Simulation summary

crystal  space group  case  functional  D(E) averaged from about 0.4 eV below to about 0.4 eV above EF [states/eV per atom]
Pt3Al  I4/mcm  Mo_Al, 1 in 8  TM  0.526